Relaxed structures from a DFT study of these cases:
- W on Zn's site with added H near the interface of amorphous Al2O3 on amorphous InGaZn4O7
- W on Zn's site near the interface of amorphous Al2O3 on amorphous InGaZn4O7

They can include metastable forms and reference structures, such as a clean host or a free molecule. Learned potentials proposed many of the starting structures, and made any amorphous part.

A periodic cell (Al52Ga11In11O155WZn43), relaxed in r2SCAN:
273
Lattice="11 0 0 0 11 0 0 0 25.5228" pbc="T T T"
Al 3.596 1.347 0.044
Zn 3.532 4.387 0.044
Zn 0.532 1.322 0.218
O 5.479 3.875 0.155
O 8.543 7.749 0.177
Al 10.674 4.565 0.353
Zn 2.212 6.973 0.419
Zn 10.496 7.884 0.44
Zn 5.071 8.623 0.405
Ga 6.628 0.495 0.503
O 6.991 9.725 0.601
In 7.55 5.81 0.678
O 3.191 8.845 0.8
Zn 8.59 2.31 1.431
O 2.982 5.583 1.452
O 5.995 7.192 1.456
O 3.885 1.875 1.705
O 10.391 1.54 1.825
O 6.837 1.367 2.107
O 7.702 3.985 2.053
O 10.846 4.452 2.144
O 0.871 7.575 2.072
In 7.731 8.444 2.15
In 5.64 3.185 2.252
Zn 4.453 6.482 2.41
Zn 1.359 5.664 2.623
O 8.705 6.589 2.552
Zn 2.348 8.876 2.65
Zn 10.677 10.89 2.812
O 9.514 9.341 3.012
O 1.637 10.658 3.029
Ga 3.015 0.934 3.063
Zn 0.314 2.756 3.172
O 4.838 4.843 3.385
Zn 10.47 7.64 3.488
In 8.936 4.797 3.617
O 3.775 7.872 3.638
O 6.947 9.564 3.713
Zn 6.298 0.53 3.777
O 4.378 10.908 3.765
O 2.112 2.374 3.899
O 5.36 2.399 4.346
Zn 5.206 8.959 4.441
O 1.935 5.436 4.501
O 10.165 3.332 4.722
Ga 8.652 10.014 4.672
O 10.28 0.153 4.821
In 3.407 3.825 4.751
O 0.941 8.353 4.793
Zn 5.733 5.752 4.851
O 9.904 6.35 5.06
Zn 2.602 7.266 5.106
O 7.542 4.977 5.239
Zn 1.058 10.295 5.154
O 7.649 0.487 5.369
Zn 4.322 0.615 5.623
O 6.344 7.381 5.595
Zn 9.397 1.653 5.85
In 0.335 4.821 5.81
Ga 8.125 6.839 5.922
In 6.488 3.134 5.96
O 8.865 8.698 5.97
O 2.469 0.298 6.117
O 4.811 4.528 6.183
O 4.98 9.785 6.21
In 10.778 7.972 6.544
Zn 1.361 1.732 6.578
O 1.916 3.584 6.695
O 3.286 7.691 6.869
Zn 6.594 10.778 6.884
O 5.426 1.499 7.071
O 8.147 2.62 7.135
Zn 5.331 8.135 7.232
Zn 2.905 9.646 7.312
O 0.855 9.511 7.372
O 10.696 1.548 7.511
O 0.574 6.221 7.463
O 8.658 6.78 7.748
Zn 4.692 5.128 7.985
Zn 2.323 6.808 8.263
Zn 9.718 2.942 8.51
O 6.668 9.665 8.453
Zn 0.031 10.855 8.46
Zn 4.192 1.16 8.561
Zn 6.972 2.207 8.63
Ga 1.991 3.761 8.567
O 5.623 6.752 8.56
Zn 10.228 5.764 8.91
In 8.301 8.515 8.938
O 3.841 10.287 8.918
O 5.933 3.96 8.972
Zn 7.264 5.637 9.004
O 3.107 5.11 9.132
O 2.746 2.236 9.236
O 0.387 3.99 9.42
O 8.783 4.513 9.368
O 9.473 10.133 9.529
O 5.653 1.458 9.953
O 8.576 2.069 10.014
O 2.548 7.517 10.037
Zn 5.707 10.366 10.138
O 1.127 10.78 10.098
O 10.492 7.181 10.245
O 7.576 7.191 10.411
Zn 5.609 7.443 10.386
Ga 5.452 3.178 10.604
Ga 8.585 0.375 10.699
In 2.865 9.553 10.653
In 1.889 1.483 10.961
Ga 8.522 3.682 11.115
Zn 3.442 5.591 11.064
Ga 1.084 7.23 11.119
Zn 10.694 9.736 11.179
O 4.806 8.954 11.28
Zn 0.437 4.404 11.357
O 7.2 10.479 11.392
O 6.784 3.983 11.562
Zn 9.008 6.98 11.694
O 3.361 0.306 11.834
O 4.075 3.57 11.863
O 9.658 4.986 11.866
O 5.026 6.272 11.924
O 9.911 0.333 11.97
O 1.21 8.814 12.026
O 1.708 5.756 12.125
O 0.696 2.651 12.158
O 9.43 8.666 12.632
Zn 6.513 5.424 12.818
O 8.565 2.587 12.897
Ga 10.197 1.78 13.004
Zn 4.779 7.933 12.994
Zn 7.779 9.636 13.01
Al 4.059 0.55 13.399
O 5.567 1.632 13.59
W 4.331 3.184 13.691
O 8.032 6.292 13.66
Zn 0.05 8.656 13.679
Zn 9.71 5.362 13.804
O 3.059 7.547 13.892
O 3.009 1.784 14.104
Al 2.036 6.093 14.051
O 6.378 8.423 14.086
Ga 7.238 2.375 14.155
Zn 1.35 2.835 14.201
O 2.74 4.414 14.219
O 6.183 4.037 14.34
O 0.283 6.763 14.275
O 4.219 10.048 14.359
O 0.099 1.276 14.452
O 10.657 3.931 14.506
O 7.296 10.685 14.635
O 1.283 9.691 14.815
Al 7.601 7.42 14.98
Al 2.881 8.941 14.953
Al 5.822 9.851 15.254
Al 0.382 0.023 15.575
O 7.898 1.913 15.841
O 4.412 3.059 15.878
O 9.061 7.868 15.873
Al 8.177 0.2 16.042
Al 6.008 4.898 15.986
O 4.383 5.594 16.042
O 1.889 5.997 16.006
O 9.753 10.437 16.012
Al 3.014 4.359 16.145
Al 0.271 6.762 16.087
Al 10.815 3.896 16.221
O 6.766 6.495 16.186
O 1.51 3.266 16.308
O 5.337 0.19 16.555
O 3.21 8.417 16.589
O 10.193 5.527 16.731
O 6.365 8.95 16.696
O 7.467 4.257 16.921
Al 9.766 8.979 17.007
O 0.946 0.554 17.067
Al 4.816 1.8 17.056
O 0.388 8.248 17.071
O 9.874 2.968 17.303
Al 3.503 6.439 17.408
Al 7.987 2.621 17.526
Al 1.627 2.013 17.577
Al 8.624 5.414 17.616
O 7.735 0.003 17.764
Al 6.4 7.497 17.787
O 3.109 4.66 17.945
Al 1.977 8.667 17.85
O 3.303 1.557 17.956
Al 6.077 10.271 17.991
O 6.128 2.46 18.112
O 5.016 6.565 18.425
O 7.764 6.63 18.567
O 2.417 7.174 18.618
O 9.493 9.438 18.695
O 2.264 10.049 18.857
O 1.093 2.935 18.974
O 8.764 1.919 19.087
O 5.945 8.837 19.074
Al 10.188 3.089 19.151
O 9.138 4.588 19.159
O 5.124 0.189 19.337
Al 8.933 0.151 19.255
Al 3.358 0.374 19.281
Al 2.511 4.178 19.525
Al 5.724 3.101 19.699
O 6.434 4.697 20.047
O 3.939 3.081 20.124
O 1.113 5.303 20.061
Al 5.173 5.935 20.069
O 0.735 8.421 20.142
Al 10.006 8.511 20.09
Al 8.134 5.649 20.191
O 10.678 0.273 20.264
Al 2.012 6.961 20.335
Al 1.19 10.156 20.431
O 9.315 7.007 20.483
O 3.553 5.565 20.626
Al 5.031 8.638 20.578
O 7.765 10.799 20.575
O 2.452 0.43 20.806
Al 6.122 0.348 20.903
O 10.504 3.041 20.971
O 3.303 8.324 20.979
O 5.94 2.085 21.133
O 5.856 7.15 21.18
Al 0.543 4.387 21.431
Al 10.741 1.435 21.685
O 9.533 9.197 21.668
O 5.291 9.978 21.665
Al 4.298 2.616 21.855
O 2.155 3.78 22.032
O 8.34 5.563 22.048
O 1.818 6.64 22.142
Al 9.019 7.303 22.214
Al 8.406 10.481 22.249
O 0.948 10.071 22.367
O 9.23 1.127 22.537
Al 3.269 5.326 22.51
Al 2.35 0.319 22.6
O 3.98 1.134 22.764
O 4.707 4.083 22.806
Al 2.963 8.062 22.759
O 1.069 1.619 22.931
O 6.824 0.328 22.983
O 10.759 4.832 22.967
O 7.616 7.957 23.006
O 4.205 6.819 23.147
Al 5.966 7.216 23.091
O 10.429 7.496 23.292
O 7.535 3.382 23.396
Al 8.937 4.585 23.355
Al 10.611 9.312 23.392
Al 5.055 10.551 23.399
O 3.251 9.836 23.491
Al 7.889 1.666 23.555
Al 0.814 6.354 23.675
Al 1.636 3.257 23.768
O 8.951 9.949 23.916
Al 6.022 4.219 24.006
O 2.266 5.082 24.086
O 5.74 8.862 24.113
O 6.523 5.881 24.216
O 1.94 7.85 24.244
Al 7.686 8.887 24.575
O 3.025 2.729 24.73
Al 2.111 9.558 25.024
O 5.028 0.408 25.089
O 0.391 3.152 25.102
O 9.062 4.721 25.135
O 0.288 9.523 25.098
O 7.998 1.475 25.277
O 0.329 6.132 25.431
O 2.155 0.32 25.472

A periodic cell (Al52Ga11In11O155WZn43), relaxed in r2SCAN:
273
Lattice="11 0 0 0 11 0 0 0 25.5228" pbc="T T T"
Al 3.604 1.363 0.054
Zn 3.54 4.391 0.07
Zn 0.533 1.327 0.23
O 5.492 3.891 0.167
O 8.547 7.75 0.177
Al 10.675 4.568 0.359
Zn 2.198 6.995 0.446
Zn 5.069 8.645 0.413
Ga 6.627 0.507 0.53
Zn 10.494 7.896 0.46
O 6.999 9.739 0.594
In 7.552 5.805 0.691
O 3.193 8.862 0.819
Zn 8.593 2.323 1.44
O 5.994 7.197 1.434
O 2.964 5.59 1.454
O 3.896 1.899 1.709
O 10.387 1.548 1.82
O 6.837 1.386 2.127
O 7.714 3.993 2.066
O 10.839 4.457 2.143
O 0.866 7.581 2.054
In 7.724 8.441 2.139
In 5.655 3.202 2.286
Zn 4.442 6.511 2.385
Zn 1.34 5.667 2.63
O 8.698 6.59 2.565
Zn 2.325 8.878 2.685
Zn 10.682 10.885 2.788
O 9.516 9.339 2.96
O 1.638 10.676 3.006
Ga 3.008 0.949 3.056
Zn 0.307 2.763 3.169
O 4.848 4.874 3.337
Zn 10.458 7.639 3.477
In 8.927 4.8 3.647
O 3.776 7.882 3.638
O 6.929 9.579 3.663
Zn 6.298 0.594 3.824
O 4.391 10.963 3.764
O 2.112 2.4 3.869
O 5.371 2.487 4.426
Zn 5.199 9.006 4.423
O 1.914 5.431 4.495
Ga 8.63 10.011 4.617
O 10.164 3.337 4.71
In 3.412 3.841 4.698
O 0.953 8.344 4.737
O 10.255 0.157 4.771
Zn 5.695 5.825 4.817
O 9.935 6.321 5.057
Zn 2.608 7.248 5.108
O 7.517 5.053 5.245
Zn 1.012 10.291 5.179
O 7.626 0.445 5.344
Zn 4.307 0.672 5.62
O 6.331 7.442 5.571
Zn 9.367 1.629 5.79
In 0.351 4.788 5.835
Ga 8.109 6.881 5.88
O 8.896 8.678 5.867
O 2.458 0.308 6.09
O 4.641 4.733 6.108
In 6.397 3.322 6.15
O 4.945 9.811 6.194
In 10.785 7.921 6.494
Zn 1.382 1.72 6.651
O 1.913 3.574 6.753
O 3.256 7.703 6.871
Zn 6.545 10.842 6.869
O 5.339 1.52 7.092
O 8.163 2.528 7.051
Zn 5.299 8.161 7.201
O 0.814 9.529 7.237
Zn 2.898 9.661 7.284
O 10.688 1.522 7.492
O 0.606 6.219 7.486
O 8.683 6.86 7.709
Zn 4.666 5.148 7.997
O 6.236 4.059 8.249
Zn 2.373 6.77 8.287
Zn 9.677 2.957 8.362
O 6.674 9.693 8.412
Zn 10.943 10.795 8.371
Zn 4.078 1.185 8.571
Zn 6.936 2.266 8.613
Ga 1.997 3.709 8.632
O 5.594 6.811 8.553
Zn 7.292 5.673 8.748
In 8.28 8.546 8.932
O 3.872 10.276 8.888
Zn 10.321 5.789 8.953
O 8.835 4.58 9.223
O 3.149 5.031 9.217
O 2.553 2.102 9.296
O 0.385 3.975 9.458
O 9.453 10.144 9.566
O 5.643 1.417 9.844
O 8.537 2.104 9.925
O 1.095 10.591 9.936
O 2.565 7.554 10.014
Zn 5.79 10.356 10.076
O 10.543 7.054 10.431
O 7.58 7.225 10.418
Zn 5.576 7.488 10.352
In 2.873 9.575 10.598
Ga 8.724 0.486 10.759
In 1.411 1.361 10.937
Ga 8.505 3.745 10.868
Ga 5.587 2.515 11.248
Zn 3.573 5.276 11.168
Ga 1.204 7.199 11.177
Zn 10.711 9.752 11.176
O 4.844 9.061 11.321
O 6.763 3.928 11.368
Zn 0.474 4.41 11.368
O 7.276 10.63 11.39
O 10.288 0.731 11.726
Zn 9.002 7.123 11.725
O 2.922 0.263 11.925
O 9.632 4.76 11.875
O 5.04 6.324 11.865
O 1.223 8.802 12.048
O 4.208 3.525 12.066
O 1.815 5.695 12.162
O 0.853 2.782 12.331
Zn 6.591 5.457 12.597
O 9.429 8.881 12.623
O 5.367 1.45 12.811
O 8.345 2.197 13.036
Zn 4.771 7.931 12.979
Zn 7.682 9.696 12.983
Ga 10.165 2.053 13.187
Al 3.939 0.406 13.278
O 8.074 6.35 13.549
Zn 0.063 8.665 13.65
Zn 9.697 5.295 13.747
W 4.622 3.139 13.909
O 3.074 7.496 13.912
Al 2.059 6.025 14.017
O 0.215 6.728 14.144
O 6.435 8.494 14.095
Zn 1.592 2.666 14.2
O 5.817 4.562 14.234
O 3.383 1.724 14.341
Ga 7.03 1.908 14.307
O 2.961 4.335 14.305
O 0.257 1.182 14.361
O 10.495 3.724 14.434
O 4.2 9.993 14.356
O 7.181 10.868 14.655
Al 7.621 7.4 14.941
O 1.276 9.617 14.88
Al 2.872 8.869 14.984
Al 5.777 9.875 15.29
Al 0.378 10.991 15.573
O 9.107 7.836 15.83
O 1.715 5.877 15.858
O 7.987 1.872 15.967
Al 0.148 6.763 15.965
O 9.731 10.398 15.994
Al 8.172 0.172 16.139
O 4.615 3.286 16.082
Al 10.812 3.861 16.137
Al 5.896 4.96 16.054
O 4.302 5.762 16.108
O 1.534 3.237 16.241
Al 2.975 4.468 16.191
O 6.773 6.526 16.184
O 5.327 0.215 16.592
O 10.11 5.483 16.588
O 3.195 8.381 16.633
O 6.373 8.982 16.706
O 7.41 4.264 16.905
Al 9.774 8.946 17.013
O 0.914 0.563 17.064
Al 4.878 1.849 17.121
O 0.373 8.175 17.069
O 9.93 2.993 17.311
Al 3.574 6.507 17.539
Al 1.628 2.015 17.557
Al 8.019 2.661 17.563
Al 8.597 5.409 17.566
Al 6.434 7.52 17.804
O 7.732 10.934 17.834
O 3.314 1.577 17.935
Al 1.935 8.658 17.873
O 3.054 4.739 17.971
Al 6.061 10.282 18.035
O 6.193 2.437 18.201
O 5.089 6.545 18.486
O 7.812 6.655 18.547
O 2.438 7.207 18.676
O 9.53 9.433 18.696
O 2.244 10.067 18.846
O 1.129 2.945 18.963
O 8.816 1.91 19.078
Al 10.228 3.098 19.137
O 9.135 4.582 19.115
O 5.925 8.836 19.086
Al 8.948 0.146 19.282
Al 3.347 0.389 19.275
O 5.111 0.197 19.364
Al 2.516 4.191 19.55
Al 5.762 3.115 19.754
O 3.963 3.106 20.122
O 6.475 4.712 20.083
O 1.12 5.313 20.086
Al 5.206 5.936 20.141
Al 10.02 8.511 20.1
Al 8.176 5.649 20.183
O 0.748 8.429 20.15
O 10.681 0.274 20.281
Al 2.016 6.973 20.379
Al 1.193 10.167 20.445
O 9.342 7.003 20.488
Al 5.027 8.649 20.606
O 7.764 10.811 20.591
O 3.57 5.58 20.651
O 2.454 0.44 20.808
Al 6.123 0.362 20.938
O 10.525 3.05 20.959
O 3.303 8.338 21.009
O 5.937 2.095 21.178
O 5.866 7.175 21.216
Al 0.556 4.389 21.452
Al 10.741 1.447 21.693
O 9.532 9.2 21.667
O 5.291 9.989 21.683
Al 4.275 2.634 21.872
O 2.179 3.776 22.034
O 8.362 5.566 22.045
O 1.827 6.646 22.167
Al 9.027 7.308 22.221
Al 8.413 10.488 22.261
O 0.954 10.078 22.374
O 9.231 1.142 22.543
Al 3.279 5.337 22.539
Al 2.351 0.326 22.611
O 3.976 1.143 22.771
O 4.715 4.099 22.813
Al 2.972 8.073 22.791
O 1.071 1.63 22.933
O 6.829 0.332 22.993
O 10.767 4.827 22.98
O 7.628 7.966 23.018
Al 5.975 7.23 23.12
O 4.212 6.828 23.172
O 10.441 7.503 23.291
O 7.538 3.388 23.399
Al 8.937 4.592 23.366
Al 10.623 9.318 23.407
Al 5.057 10.557 23.419
O 3.254 9.845 23.508
Al 7.889 1.673 23.569
Al 0.818 6.359 23.695
Al 1.643 3.265 23.784
O 8.966 9.958 23.921
Al 6.028 4.226 24.018
O 2.265 5.084 24.095
O 5.743 8.87 24.119
O 6.544 5.884 24.215
O 1.942 7.86 24.263
Al 7.698 8.899 24.585
O 3.043 2.743 24.729
Al 2.115 9.573 25.048
O 5.033 0.417 25.101
O 0.4 3.157 25.111
O 9.062 4.717 25.142
O 0.293 9.537 25.109
O 7.992 1.485 25.289
O 0.319 6.136 25.434
O 2.161 0.339 25.471

A periodic cell (Al52Ga11In11O155WZn43), relaxed in r2SCAN:
273
Lattice="11 0 0 0 11 0 0 0 25.5228" pbc="T T T"
Al 3.599 1.358 0.025
Zn 3.526 4.396 0.049
Zn 0.531 1.333 0.224
O 5.476 3.888 0.155
O 8.543 7.757 0.179
Al 10.668 4.574 0.357
Zn 2.206 6.993 0.438
Zn 5.069 8.632 0.412
Ga 6.624 0.5 0.507
Zn 10.494 7.891 0.455
O 6.986 9.729 0.603
In 7.546 5.813 0.682
O 3.19 8.864 0.804
Zn 8.589 2.307 1.435
O 2.98 5.592 1.449
O 5.992 7.196 1.454
O 3.907 1.867 1.685
O 10.389 1.539 1.824
O 7.699 3.985 2.047
O 6.844 1.365 2.109
O 10.839 4.456 2.145
O 0.875 7.579 2.074
In 7.732 8.444 2.152
In 5.639 3.186 2.253
Zn 4.457 6.478 2.415
O 8.7 6.587 2.548
Zn 1.36 5.657 2.623
Zn 2.347 8.889 2.662
Zn 10.678 10.887 2.814
Ga 3.024 0.941 3.047
O 9.515 9.337 3.01
O 1.638 10.672 3.02
Zn 0.322 2.752 3.171
O 4.828 4.84 3.394
Zn 10.475 7.643 3.491
In 8.937 4.793 3.608
O 3.776 7.875 3.63
O 6.949 9.562 3.714
Zn 6.303 0.529 3.781
O 2.138 2.403 3.834
O 4.378 10.907 3.757
O 5.378 2.396 4.327
Zn 5.212 8.949 4.433
O 1.932 5.434 4.498
O 10.155 3.322 4.705
Ga 8.654 10.006 4.678
O 10.273 0.144 4.817
In 3.398 3.815 4.767
O 0.945 8.367 4.787
Zn 5.729 5.73 4.866
O 9.91 6.341 5.054
Zn 2.596 7.262 5.09
O 7.547 4.964 5.233
Zn 1.049 10.32 5.175
O 7.654 0.479 5.375
Zn 4.322 0.589 5.616
O 6.351 7.364 5.585
In 0.331 4.794 5.794
Zn 9.43 1.647 5.855
In 6.506 3.112 5.944
Ga 8.13 6.822 5.92
O 8.869 8.681 5.971
O 2.476 0.288 6.13
O 4.818 4.499 6.2
O 4.996 9.767 6.202
In 10.79 7.952 6.535
O 1.907 3.581 6.675
O 3.289 7.681 6.848
Zn 1.471 1.679 6.875
Zn 6.6 10.76 6.886
O 5.436 1.487 7.038
O 8.162 2.615 7.133
Zn 5.324 8.104 7.209
Zn 2.898 9.623 7.31
O 0.842 9.507 7.363
O 10.681 1.52 7.537
O 0.588 6.193 7.452
O 8.659 6.747 7.75
Zn 4.707 5.056 8.024
Zn 2.349 6.785 8.247
Zn 4.214 1.151 8.529
Zn 9.719 2.924 8.518
Ga 1.98 3.812 8.543
O 5.624 6.718 8.54
O 6.666 9.64 8.457
Zn 10.988 10.813 8.471
Zn 6.982 2.197 8.618
Zn 10.227 5.734 8.885
In 8.279 8.469 8.937
O 3.842 10.284 8.897
O 2.609 2.137 9.004
O 5.94 3.913 9.032
Zn 7.247 5.6 9.029
O 3.116 5.095 9.177
O 0.39 3.978 9.432
O 8.779 4.49 9.378
O 9.452 10.083 9.563
O 5.677 1.389 9.9
O 8.593 2.037 10.033
O 2.527 7.589 9.958
Zn 5.727 10.345 10.131
O 1.11 10.802 10.087
O 10.523 7.091 10.267
Zn 5.525 7.412 10.347
O 7.544 7.168 10.439
In 2.853 9.573 10.623
Ga 8.604 0.349 10.733
Ga 5.459 3.066 10.671
In 1.914 1.535 10.883
Ga 8.5 3.637 11.108
Ga 1.147 7.205 11.087
Zn 3.468 5.299 11.193
Zn 10.727 9.726 11.166
O 4.806 8.959 11.28
Zn 0.417 4.409 11.366
O 7.178 10.536 11.457
O 6.786 3.934 11.606
Zn 9.044 6.928 11.658
O 3.276 0.297 11.835
O 4.006 3.438 11.773
O 9.623 4.91 11.896
O 4.995 6.266 11.901
O 9.941 0.3 11.995
O 1.221 8.787 12.011
O 1.718 5.74 12.134
O 0.724 2.649 12.153
O 9.43 8.627 12.598
Zn 6.559 5.485 12.724
Zn 7.736 9.474 12.919
Ga 10.241 1.77 13.003
O 8.533 2.438 12.96
Zn 4.738 7.916 12.97
Al 4.076 0.541 13.336
O 5.557 1.585 13.28
Zn 0.052 8.663 13.641
O 8.034 6.299 13.679
W 4.438 3.348 13.805
Zn 9.68 5.33 13.822
O 3.044 7.56 13.907
Ga 7.243 1.678 14.002
O 3.191 1.88 14.075
Al 1.999 6.112 14.053
O 6.392 8.456 14.095
Zn 1.442 2.829 14.165
O 5.926 4.352 14.303
O 2.797 4.478 14.276
O 0.248 6.788 14.251
O 0.178 1.292 14.446
O 4.21 10.066 14.351
O 10.742 3.948 14.461
O 7.282 10.78 14.578
O 1.261 9.696 14.812
Al 7.589 7.406 15
Al 2.863 8.957 14.957
Al 5.792 9.869 15.251
Al 0.371 0.029 15.575
O 7.819 1.886 15.818
O 9.047 7.88 15.888
O 4.509 3.224 16.022
O 1.808 5.999 15.996
O 9.727 10.45 16.005
Al 8.153 0.192 16.105
Al 5.914 4.928 16.063
O 4.322 5.714 16.089
Al 0.211 6.79 16.061
Al 10.835 3.911 16.183
Al 2.98 4.436 16.188
O 6.733 6.521 16.219
O 1.534 3.26 16.291
O 5.355 0.234 16.538
O 3.196 8.473 16.602
O 10.146 5.53 16.681
O 6.386 8.998 16.686
O 7.422 4.274 16.913
Al 9.757 8.994 17.019
O 0.931 0.557 17.071
Al 4.844 1.847 17.083
O 0.371 8.264 17.071
O 9.862 2.988 17.251
Al 7.979 2.645 17.487
Al 3.505 6.487 17.478
Al 1.628 2.017 17.568
Al 8.594 5.424 17.595
Al 6.402 7.525 17.801
O 7.724 10.995 17.802
O 3.308 1.567 17.941
Al 1.953 8.708 17.853
O 3.072 4.72 17.98
Al 6.06 10.3 18.005
O 6.16 2.452 18.154
O 5.024 6.589 18.465
O 7.767 6.651 18.569
O 2.405 7.229 18.64
O 9.497 9.458 18.704
O 2.247 10.082 18.869
O 8.785 1.928 19.046
O 1.086 2.951 18.956
Al 10.188 3.105 19.122
O 9.133 4.6 19.132
O 5.929 8.859 19.067
O 5.114 0.209 19.344
Al 8.941 0.17 19.274
Al 3.348 0.403 19.292
Al 2.506 4.199 19.554
Al 5.74 3.115 19.723
O 3.943 3.091 20.122
O 6.442 4.713 20.06
O 1.104 5.327 20.069
Al 5.178 5.946 20.102
Al 10.003 8.527 20.098
Al 8.148 5.661 20.185
O 0.73 8.445 20.158
O 10.671 0.291 20.275
Al 1.997 6.989 20.351
Al 1.183 10.18 20.447
O 9.324 7.017 20.484
O 3.552 5.578 20.637
Al 5.021 8.652 20.581
O 7.764 10.823 20.581
O 2.445 0.456 20.819
Al 6.122 0.364 20.92
O 10.495 3.061 20.953
O 3.298 8.339 20.989
O 5.936 2.099 21.154
O 5.856 7.175 21.191
Al 0.529 4.404 21.432
Al 10.731 1.463 21.687
O 9.524 9.21 21.671
O 5.286 9.991 21.664
Al 4.286 2.629 21.863
O 2.149 3.794 22.019
O 8.345 5.573 22.042
O 1.814 6.657 22.15
Al 9.019 7.314 22.217
Al 8.405 10.497 22.256
O 0.941 10.091 22.38
O 9.223 1.147 22.54
Al 3.263 5.34 22.517
Al 2.34 0.337 22.616
O 3.973 1.146 22.773
O 4.701 4.097 22.806
Al 2.963 8.073 22.77
O 1.058 1.643 22.929
O 6.82 0.338 22.979
O 10.754 4.838 22.971
O 7.618 7.966 23.013
Al 5.965 7.231 23.101
O 4.203 6.828 23.152
O 10.429 7.508 23.292
O 7.527 3.396 23.395
Al 8.929 4.598 23.358
Al 10.608 9.324 23.404
Al 5.051 10.554 23.402
O 3.249 9.842 23.491
Al 7.879 1.681 23.557
Al 0.812 6.366 23.684
Al 1.626 3.275 23.768
O 8.95 9.963 23.921
Al 6.015 4.232 24.008
O 2.257 5.09 24.082
O 5.737 8.87 24.114
O 6.525 5.891 24.214
O 1.94 7.859 24.253
Al 7.688 8.896 24.581
O 3.022 2.745 24.722
Al 2.108 9.569 25.029
O 5.03 0.412 25.081
O 0.389 3.163 25.107
O 9.057 4.73 25.135
O 0.286 9.53 25.108
O 7.989 1.483 25.276
O 2.152 0.337 25.442
O 0.324 6.14 25.435
